{"compound": "the gas-phase reaction TaMeCl4 → TaCl4 + Me", "method": "PBE0-D3(BJ)", "Ta-C bond distance to the departing ligand in the reactant complex [angstrom]": 2.130, "summed Wiberg-Mayer bond order to the departing ligand": 0.95, "relaxed force constant of the bond that breaks [N/m]": 212, "sum of Bader atomic charges over the leaving ligand in the reactant [e]": -0.34, "bond snapping energy (electronic, unrelaxed fragments) [kJ/mol]": 335}
{"compound": "the gas-phase reaction Ta(iBu)F4 → TaF4 + iBu", "method": "PBE0-D3(BJ)", "Ta-C bond distance to the departing ligand in the reactant complex [angstrom]": 2.122, "summed Wiberg-Mayer bond order to the departing ligand": 0.94, "relaxed force constant of the bond that breaks [N/m]": 226, "sum of Bader atomic charges over the leaving ligand in the reactant [e]": -0.32, "bond snapping energy (electronic, unrelaxed fragments) [kJ/mol]": 359}
{"compound": "gas-phase reaction TaEtF4 → TaF4 + Et", "method": "PBE0-D3(BJ)", "Ta-C bond distance to the departing ligand in the reactant complex [angstrom]": 2.123, "summed Wiberg-Mayer bond order to the departing ligand": 0.94, "relaxed force constant of the bond that breaks [N/m]": 228, "sum of Bader atomic charges over the leaving ligand in the reactant [e]": -0.33, "bond snapping energy (electronic, unrelaxed fragments) [kJ/mol]": 350}
{"compound": "gas-phase reaction Ta(CH2Ph)Cl4 → TaCl4 + CH2Ph", "method": "PBE0-D3(BJ)", "Ta-C bond distance to the departing ligand in the reactant complex [angstrom]": 2.170, "summed Wiberg-Mayer bond order to the departing ligand": 0.81, "relaxed force constant of the bond that breaks [N/m]": 175, "sum of Bader atomic charges over the leaving ligand in the reactant [e]": -0.28, "bond snapping energy (electronic, unrelaxed fragments) [kJ/mol]": 311}
{"compound": "gas-phase reaction Ta(iPr)Cl4 → TaCl4 + iPr", "method": "PBE0-D3(BJ)", "Ta-C bond distance to the departing ligand in the reactant complex [angstrom]": 2.143, "summed Wiberg-Mayer bond order to the departing ligand": 0.89, "relaxed force constant of the bond that breaks [N/m]": 184, "sum of Bader atomic charges over the leaving ligand in the reactant [e]": -0.29, "bond snapping energy (electronic, unrelaxed fragments) [kJ/mol]": 311}
{"compound": "gas-phase reaction TaEtCl4 → TaCl4 + Et", "method": "PBE0-D3(BJ)", "Ta-C bond distance to the departing ligand in the reactant complex [angstrom]": 2.138, "summed Wiberg-Mayer bond order to the departing ligand": 0.91, "relaxed force constant of the bond that breaks [N/m]": 200, "sum of Bader atomic charges over the leaving ligand in the reactant [e]": -0.31, "bond snapping energy (electronic, unrelaxed fragments) [kJ/mol]": 316}
{"compound": "gas-phase reaction TaCl5(C2H4) → TaCl5 + C2H4", "method": "PBE0-D3(BJ)", "Ta-C bond distance to the departing ligand in the reactant complex [angstrom]": 2.941, "summed Wiberg-Mayer bond order to the departing ligand": 0.23, "sum of Bader atomic charges over the leaving ligand in the reactant [e]": 0.08, "bond snapping energy (electronic, unrelaxed fragments) [kJ/mol]": 62}